Calculated properties

NiAgCu2 (space group I4/mmm), neutral H interstitial, 32-atom cell, from the pure elements | r²SCAN+rVV10 | energy of formation: 0.19 eV
TaNb3W3Mo (space group R3m), neutral niobium-on-tungsten antisite (NbW) (next to 1 Mo, 4 Nb, 3 Ta and 6 W), 32 atoms per supercell, pure elements as reference | GGA-PBEsol | energy of formation: 0.11 eV
hP16-WB3 (space group P63/mmc), neutral W interstitial, 48-atom cell, B-rich | HSE06 hybrid DFT (remark: doubtful: it includes the strain energy of another functional's geometry) | energy of formation: 2.87 eV
La2Rh3ZnGe4 (space group P-4m2), neutral germanium vacancy (VGe) (site 3 of 3), 30 atoms per supercell, pure elements as reference | r²SCAN+D3(BJ)-ATM (remark: doubtful: it includes the strain energy of another functional's geometry) | energy of formation: 1.90 eV
NiAu2Zn (space group P4/mmm), neutral Au-on-Ni antisite, 32-atom cell, from the pure elements | PET-OMat-S (machine-learned potential) | energy of formation: 0.06 eV
Co2Pt (space group Pnma), neutral platinum vacancy (VPt), Co-rich limit, 24-atom supercell | r²SCAN+rVV10 (remark: doubtful: it includes the strain energy of another functional's geometry) | energy of formation: 1.93 eV
Ni6ZnAl8 (space group R-3), neutral oxygen interstitial (O(i)), 60 atoms per supercell, pure elements as reference | HSE06 hybrid DFT (remark: doubtful: it includes the strain energy of another functional's geometry) | energy of formation: -1.80 eV
Ag4GeSb3Te8 (space group R-3m), neutral germanium-on-tellurium antisite (GeTe) (next to 3 Ag and 3 Sb), 32 atoms per supercell, pure elements as reference | PET-OMat-S (machine-learned potential) | energy of formation: 0.99 eV